Calculated properties

Within r²SCAN, the 14 O atoms (those within 4 Å of the defect) at an O vacancy (charge 0; the missing O was bonded to 1 In, 1 Ga and 1 Zn; nearest metals Zn at 2.1 Å, In at 2.3 Å, Ga at 2.5 Å, Ga at 2.6 Å and Zn at 3.2 Å) in amorphous 3:2:1 indium-gallium-zinc oxide (remark: not checked against measurements; a learned potential made the glass) is found to have an average O 1s XPS binding-energy shift (initial-state approximation, referenced to the same atoms without the defect) of 0.03 eV.

The 19 non-hydroxyl O atoms (those within 4 Å of the defect) at an O vacancy holding two H (charge +2; as one H on metal and a hydroxyl; the missing O was bonded to 3 Ga; nearest metals Ga at 1.9 Å, Ga at 1.9 Å, Ga at 3.1 Å, Ga at 3.8 Å and Ga at 3.9 Å) in amorphous oxide of In and Ga in the atomic ratio 1:5 was studied in r²SCAN (remark: not checked against measurements; a learned potential made the glass; without the cell's charged background, about 0.2 eV higher per unit of positive charge), where its average O 1s XPS binding-energy shift (initial-state approximation, referenced to the same atoms without the defect) equals 0.25 eV.

The 11 O atoms (those within 4 Å of the defect) at an O vacancy (charge 0; the missing O was bonded to 3 Ga; nearest metals Ga at 1.4 Å, Ga at 1.7 Å, Ga at 2.0 Å, Ga at 3.3 Å and Ga at 3.7 Å) in amorphous 1:4:1 indium-gallium-zinc oxide was studied in r²SCAN (remark: not checked against measurements; a learned potential made the glass; includes a lasting rearrangement of the glass), where its average O 1s XPS binding-energy shift (initial-state approximation, referenced to the same atoms without the defect) equals 0.45 eV.

The 12 non-hydroxyl O atoms (those within 4 Å of the defect) at interstitial H (charge -1; as a hydroxyl; nearest metals Ga at 2.3 Å, Ga at 2.5 Å, In at 2.5 Å, In at 3.2 Å and In at 3.2 Å) in amorphous oxide of In and Ga in the atomic ratio 1:1 was studied in r²SCAN (remark: not checked against measurements; a learned potential made the glass; metals trap two of the electrons, and in HSE06 such forms are almost never as stable as charge +1; includes a lasting rearrangement of the glass; without the cell's charged background, about 0.2 eV higher per unit of positive charge), where its average O 1s XPS binding-energy shift (initial-state approximation, referenced to the same atoms without the defect) equals -0.18 eV.

The 13 O atoms (those within 4 Å of the defect) at an O vacancy holding one H (charge +1; as H on metal; the missing O was bonded to 3 In; nearest metals In at 2.1 Å, In at 2.2 Å, In at 2.5 Å, Zn at 3.1 Å and Zn at 3.1 Å) in amorphous oxide of In and Zn in the atomic ratio 2:1 was studied in r²SCAN (remark: not checked against measurements; a learned potential made the glass; without the cell's charged background, about 0.2 eV higher per unit of positive charge), where its average O 1s XPS binding-energy shift (initial-state approximation, referenced to the same atoms without the defect) equals 0.19 eV.

The 14 O atoms (those within 4 Å of the defect) at an O vacancy (charge +2; the missing O was bonded to 2 Ga and 1 Zn; nearest metals Zn at 1.9 Å, Ga at 1.9 Å, Ga at 3.0 Å, Zn at 3.3 Å and Ga at 3.5 Å) in amorphous oxide of Ga and Zn in the atomic ratio 2:1 was studied in r²SCAN (remark: not checked against measurements; a learned potential made the glass; without the cell's charged background, about 0.2 eV higher per unit of positive charge), where its average O 1s XPS binding-energy shift (initial-state approximation, referenced to the same atoms without the defect) equals 0.26 eV.

Within r²SCAN, the 9 non-hydroxyl O atoms (those within 4 Å of the defect) at interstitial H (charge -1; as a hydroxyl; nearest metals Zn at 2.4 Å, Zn at 2.7 Å, Zn at 2.7 Å, In at 2.8 Å and In at 2.9 Å) in amorphous In-Zn oxide (In:Zn = 1:3) (remark: not checked against measurements; a learned potential made the glass; it may ionize in a larger cell; metals trap two of the electrons, and in HSE06 such forms are almost never as stable as charge +1; includes a lasting rearrangement of the glass; without the cell's charged background, about 0.2 eV higher per unit of positive charge) is found to have an average O 1s XPS binding-energy shift (initial-state approximation, referenced to the same atoms without the defect) of -0.12 eV.

The 11 O atoms (those within 4 Å of the defect) at an O vacancy holding one H (charge -1; as H on metal; the missing O was bonded to 3 In and 1 Zn; nearest metals In at 2.0 Å, In at 2.1 Å, Zn at 2.4 Å, Zn at 3.2 Å and Zn at 3.2 Å) in amorphous 2:1:3 indium-gallium-zinc oxide was studied in r²SCAN (remark: not checked against measurements; a learned potential made the glass; it may ionize in a larger cell; metals trap two of the electrons, and in HSE06 such forms are almost never as stable as charge +1; includes a lasting rearrangement of the glass; without the cell's charged background, about 0.2 eV higher per unit of positive charge), where its average O 1s XPS binding-energy shift (initial-state approximation, referenced to the same atoms without the defect) equals -0.10 eV.